Simulation summary

[optPBE-vdW] AlY3Se2, (001)-cut slab, thickness ≈ 13 Å, indices referred to the ordered cell, Lu substituted for the outermost Y: density of states within about 0.2 eV of the Fermi energy = 0.247 states/eV per atom
[rev-vdW-DF2] trigonal Pd2Te2SeS (P3m1, no. 156) (remark: doubtful: it includes the strain energy of another functional's geometry): formation energy per atom = -0.32 eV/atom
[rMS-RPBEl] (010) orthorhombic Sn4AuSb3 surface (Pmn21, no. 31), t_film = 8.0 Å (remark: doubtful: it includes the strain energy of another functional's geometry): surface formation energy = 0.28 J/m²
[SCAN+rVV10] rhombohedral La8As4PSe3 (R-3m, no. 166), neutral V_As (site 2 of 2), 32-atom simulation cell, with respect to the elemental phases (remark: doubtful: it includes the strain energy of another functional's geometry): defect formation energy = 4.51 eV
[r2SCAN meta-GGA] hexagonal V2Nb (P63/mmc, no. 194), Mo_V (6-fold site), dopant: Mo, 12.5%: length of lattice vector a = 5.149 Å, lattice parameter c = 8.012 Å, mean distance between the dopant and its 6 nearest neighbours = 2.527 Å, ΔV/V (per-atom volumes) = 1.720 %
[DFT (PBEsol)] tetragonal Pt7CaSb2P2 (I4/mmm, no. 139), In_Sb, 1 of 4 replaced: density of states within about 0.4 eV of the Fermi energy = 0.350 states/eV per atom
[BLYP] orthorhombic Hg3SSeTe (Imm2, no. 44), neutral Se_Te, 30-atom simulation cell, with respect to the elemental phases (remark: doubtful: it includes the strain energy of another functional's geometry): defect formation energy = -0.58 eV
[HSE06 hybrid DFT] (100) orthorhombic GaNi2Ge2 surface (Pmmn, no. 59), t_film = 8.0 Å: calculated band-gap energy = 0.00 eV